When an In atom (bonded to 5 O; 2.38 Å from the defect) at an O vacancy (charge +2; the missing O was bonded to 4 In; nearest metals In at 2.4 Å, In at 2.4 Å, In at 2.6 Å, In at 2.7 Å and In at 3.6 Å) in amorphous indium zinc oxide with an atomic In:Zn ratio of 5:1 is calculated with DFT-r2SCAN (remark: such values missed their lab check, which had only other elements; a learned potential made the glass; the sign means little, as η is near 1), the quadrupole coupling C_Q of ¹¹⁵In is 243 MHz and the field-gradient asymmetry η is 0.98. When an In atom (bonded to 6 O at 2.08 to 2.32 Å) in amorphous indium zinc oxide with an atomic In:Zn ratio of 1:1 (quenched, defect-free, sample ID 5) is calculated with HSE06 on r2SCAN geometries (remark: such values missed their lab check, which had only other elements; a learned potential made the glass), the quadrupole coupling C_Q of ¹¹⁵In is -191 MHz. When an In atom (bonded to 5 O; to 6 O without the defect; 2.30 Å from the defect) at an O vacancy (charge +2; the missing O was bonded to 4 In; nearest metals In at 2.3 Å, In at 2.4 Å, In at 2.4 Å, Zn at 2.8 Å and In at 3.3 Å) in amorphous phase of In-Ga-Zn-O with 1:1:2 cation stoichiometry is calculated with LAK on r2SCAN geometries (remark: such values missed their lab check, which had only other elements; a learned potential made the glass; includes a lasting rearrangement of the glass), the quadrupole coupling C_Q of ¹¹⁵In is -170 MHz. We ran DFT-r2SCAN on an In atom (bonded to 5 O at 2.05 to 2.28 Å) in amorphous phase of In-Ga-Zn-O with 10:1:1 cation stoichiometry (quenched, defect-free, sample ID 5) (remark: such values missed their lab check, which had only other elements; a learned potential made the glass) and found that its quadrupole coupling C_Q of ¹¹⁵In is 159 MHz and its field-gradient asymmetry η is 0.36. When an In atom (bonded to 6 O; to 5 O without the defect; 3.57 Å from the defect) at an O vacancy with one H 2.6 Å away (charge -1; as H on metal; the missing O was bonded to 2 In and 2 Zn; the metals nearest to the vacant site are Zn at 1.6 Å, In at 1.9 Å, In at 2.1 Å, Zn at 2.5 Å and Zn at 3.5 Å) in amorphous phase of In-Ga-Zn-O with 2:1:1 cation stoichiometry is calculated with LAK on r2SCAN geometries (remark: such values missed their lab check, which had only other elements; a learned potential made the glass; metals trap two of the electrons, and in HSE06 such forms are almost never as stable as charge +1; the sign means little, as η is near 1), the quadrupole coupling C_Q of ¹¹⁵In is 121 MHz. When an In atom (bonded to 6 O; 3.70 Å from the defect) at an O vacancy (charge +2; the missing O was bonded to 3 Ga; nearest metals Ga at 1.9 Å, Ga at 1.9 Å, Ga at 2.0 Å, Ga at 3.5 Å and Ga at 3.6 Å) in amorphous indium gallium oxide with an atomic In:Ga ratio of 1:5 is calculated with DFT-r2SCAN (remark: such values missed their lab check, which had only other elements; a learned potential made the glass), the quadrupole coupling C_Q of ¹¹⁵In is -158 MHz and the field-gradient asymmetry η is 0.56. We ran HSE06 on r2SCAN geometries on an In atom (bonded to 5 O at 2.10 to 2.20 Å) in amorphous phase of In-Ga-Zn-O with 2:3:1 cation stoichiometry (quenched, defect-free, sample ID 7) (remark: such values missed their lab check, which had only other elements; a learned potential made the glass) and found that its quadrupole coupling C_Q of ¹¹⁵In is 213 MHz. We ran HSE06 on r2SCAN geometries on an In atom (bonded to 6 O; 3.21 Å from the defect) at interstitial H (charge -1; as a hydroxyl; nearest metals Zn at 2.3 Å, In at 2.4 Å, In at 2.5 Å, In at 3.0 Å and In at 3.2 Å) in amorphous In-Ga-Zn oxide (In:Ga:Zn = 3:1:1) (remark: such values missed their lab check, which had only other elements; a learned potential made the glass; it may ionize in a larger cell; metals trap two of the electrons, and in HSE06 such forms are almost never as stable as charge +1) and found that its quadrupole coupling C_Q of ¹¹⁵In is 275 MHz. When an In atom (bonded to 5 O at 2.07 to 2.23 Å) in amorphous In-Zn oxide (In:Zn = 2:1) (defect-free, quenched sample 6) is calculated with DFT-r2SCAN (remark: such values missed their lab check, which had only other elements; a learned potential made the glass), the quadrupole coupling C_Q of ¹¹⁵In is -206 MHz and the field-gradient asymmetry η is 0.51. We ran DFT-r2SCAN on an In atom (bonded to 6 O; 3.12 Å from the defect) at an O vacancy holding one H (charge +1; as H on metal; the missing O was bonded to 2 In, 1 Ga and 1 Zn; nearest metals Ga at 1.9 Å, Zn at 2.1 Å, In at 2.3 Å, In at 2.7 Å and In at 3.2 Å) in amorphous In-Ga-Zn oxide (In:Ga:Zn = 3:2:1) (remark: such values missed their lab check, which had only other elements; a learned potential made the glass; the sign means little, as η is near 1) and found that its quadrupole coupling C_Q of ¹¹⁵In is 274 MHz and its field-gradient asymmetry η is 0.97. We ran DFT-r2SCAN on an In atom (bonded to 6 O; 3.93 Å from the defect) at an O vacancy (charge +2; the missing O was bonded to 4 Zn; nearest metals Zn at 2.0 Å, Zn at 2.4 Å, Zn at 2.8 Å, Zn at 2.8 Å and Zn at 3.1 Å) in amorphous In-Zn oxide (In:Zn = 1:2) (remark: such values missed their lab check, which had only other elements; a learned potential made the glass; includes a lasting rearrangement of the glass) and found that its quadrupole coupling C_Q of ¹¹⁵In is -104 MHz and its field-gradient asymmetry η is 0.60. When an In atom (neighbours O at 2.03, 2.04, 2.08, 2.25 and 2.27 Å; nearest metal In at 3.14 Å; 2.27 Å from the defect) at an O vacancy (charge +2; the missing O was bonded to 4 In; nearest metals In at 2.3 Å, In at 2.3 Å, In at 2.5 Å, In at 2.7 Å and Ga at 3.8 Å) in amorphous indium gallium oxide with an atomic In:Ga ratio of 2:1 is calculated with HSE06 on r2SCAN geometries (remark: such values missed their lab check, which had only other elements; a learned potential made the glass), the quadrupole coupling C_Q of ¹¹⁵In is -364 MHz and the field-gradient asymmetry η is 0.38. We ran HSE06 on r2SCAN geometries on an In atom (bonded to 5 O at 2.05 to 2.31 Å) in amorphous phase of In-Ga-Zn-O with 5:1:6 cation stoichiometry (quenched, defect-free, sample ID 5) (remark: such values missed their lab check, which had only other elements; a learned potential made the glass) and found that its quadrupole coupling C_Q of ¹¹⁵In is -246 MHz. When an In atom (neighbours O at 2.08, 2.09, 2.13, 2.21, 2.21 and 2.64 Å; nearest metal Ga at 3.25 Å; 2.59 Å from the defect) at interstitial H (charge +1; as a hydroxyl; nearest metals Ga at 2.2 Å, In at 2.6 Å, In at 2.6 Å, In at 2.7 Å and In at 2.7 Å) in amorphous In-Ga oxide (In:Ga = 3:1) is calculated with HSE06 on r2SCAN geometries (remark: such values missed their lab check, which had only other elements; a learned potential made the glass), the quadrupole coupling C_Q of ¹¹⁵In is -143 MHz and the field-gradient asymmetry η is 0.54. We ran DFT-r2SCAN on an In atom (bonded to 6 O; 2.34 Å from the defect) at an O vacancy (charge 0; the missing O was bonded to 1 In and 2 Ga; nearest metals Ga at 1.5 Å, Ga at 1.7 Å, In at 2.3 Å, In at 3.5 Å and In at 3.6 Å) in amorphous indium gallium oxide with an atomic In:Ga ratio of 1:1 (remark: such values missed their lab check, which had only other elements; a learned potential made the glass) and found that its quadrupole coupling C_Q of ¹¹⁵In is 331 MHz and its field-gradient asymmetry η is 0.43. When an In atom (bonded to 5 O; to 6 O without the defect; 3.47 Å from the defect) at interstitial H (charge -1; as H on metal; nearest metals In at 1.8 Å, In at 3.1 Å, In at 3.4 Å, In at 3.5 Å and In at 3.5 Å) in amorphous In-Ga-Zn oxide (In:Ga:Zn = 4:1:1) is calculated with DFT-r2SCAN (remark: such values missed their lab check, which had only other elements; a learned potential made the glass; usually not the lowest form at this charge), the quadrupole coupling C_Q of ¹¹⁵In is 210 MHz and the field-gradient asymmetry η is 0.47. When an In atom (bonded to 5 O and 1 H; to 5 O without the defect; 2.10 Å from the defect) at interstitial H (charge -1; as H on metal; nearest metals Ga at 1.8 Å, In at 2.1 Å, Ga at 2.5 Å, Zn at 2.6 Å and Ga at 2.6 Å) in amorphous In-Ga-Zn oxide (In:Ga:Zn = 1:3:2) is calculated with DFT-r2SCAN (remark: such values missed their lab check, which had only other elements; a learned potential made the glass; usually not the lowest form at this charge), the quadrupole coupling C_Q of ¹¹⁵In is 282 MHz and the field-gradient asymmetry η is 0.60. We ran HSE06 on r2SCAN geometries on an In atom (bonded to 5 O; to 6 O without the defect; 2.34 Å from the defect) at an O vacancy (charge 0; the missing O was bonded to 2 In and 2 Zn; nearest metals Zn at 1.6 Å, Zn at 1.7 Å, In at 2.0 Å, In at 2.3 Å and Ga at 3.3 Å) in amorphous In-Ga-Zn oxide (In:Ga:Zn = 5:1:3) (remark: such values missed their lab check, which had only other elements; a learned potential made the glass; the structure isn't a minimum in HSE06) and found that its quadrupole coupling C_Q of ¹¹⁵In is -170 MHz. We ran HSE06 on r2SCAN geometries on an In atom (bonded to 5 O at 2.02 to 2.38 Å) in non-crystalline In2O3 (quenched, defect-free, sample ID 7) (remark: such values missed their lab check, which had only other elements; a learned potential made the glass) and found that its quadrupole coupling C_Q of ¹¹⁵In is 345 MHz. We ran DFT-r2SCAN on an In atom (bonded to 5 O; 3.17 Å from the defect) at interstitial H (charge -1; as H on metal; nearest metals Ga at 1.6 Å, Ga at 2.0 Å, Ga at 2.9 Å, Ga at 3.0 Å and In at 3.1 Å) in amorphous indium gallium oxide with an atomic In:Ga ratio of 1:2 (remark: such values missed their lab check, which had only other elements; a learned potential made the glass; usually not the lowest form at this charge) and found that its quadrupole coupling C_Q of ¹¹⁵In is -199 MHz and its field-gradient asymmetry η is 0.89. When an In atom (bonded to 6 O; 3.78 Å from the defect) at an O vacancy holding one H (charge -1; as H on metal; the missing O was bonded to 2 Ga and 1 Zn; nearest metals Ga at 1.5 Å, Ga at 1.5 Å, Zn at 2.0 Å, Zn at 3.8 Å and In at 3.8 Å) in non-crystalline InGaZnO4 is calculated with DFT-r2SCAN (remark: such values missed their lab check, which had only other elements; a learned potential made the glass; metals trap two of the electrons, and in HSE06 such forms are almost never as stable as charge +1; the sign means little, as η is near 1), the quadrupole coupling C_Q of ¹¹⁵In is -232 MHz and the field-gradient asymmetry η is 0.91. We ran DFT-r2SCAN on an In atom (with a share of the trapped electrons; neighbours O at 2.25, 2.30, 2.35 and 2.44 Å; nearest metal Zn at 3.21 Å; 2.29 Å from the defect) at an O vacancy (charge 0; the missing O was bonded to 1 In, 1 Ga and 1 Zn; nearest metals In at 2.3 Å, Zn at 2.3 Å, Ga at 2.6 Å, Ga at 2.6 Å and Zn at 3.2 Å) in amorphous In-Ga-Zn oxide (In:Ga:Zn = 1:4:1) (remark: such values missed their lab check, which had only other elements; a learned potential made the glass; it may ionize in a larger cell; includes a lasting rearrangement of the glass) and found that its quadrupole coupling C_Q of ¹¹⁵In is 199 MHz and its field-gradient asymmetry η is 0.33. When an In atom (bonded to 4 O; 3.60 Å from the defect) at interstitial H (charge -1; as H on metal; nearest metals Ga at 1.6 Å, Ga at 1.8 Å, Ga at 2.8 Å, In at 3.0 Å and Ga at 3.2 Å) in amorphous phase of In-Ga-Zn-O with 1:2:1 cation stoichiometry is calculated with HSE06 on r2SCAN geometries (remark: such values missed their lab check, which had only other elements; a learned potential made the glass; usually not the lowest form at this charge), the quadrupole coupling C_Q of ¹¹⁵In is -227 MHz.